Computed values

compound, symmetry, experiment, functional, formation energy [eV/atom]
KLaP2S6, P21/c, -, r2SCAN, -1.20
Fr2PdAs2, Cmcm, -, r2SCAN+rVV10, -0.60
lammerite (Cu3(AsO4)2), -, formation enthalpy = -1522.6 kJ/mol (298 K), r2SCAN+U, -1.16
Tl2Y2Te3S, P3m1, -, r2SCAN+rVV10, -1.34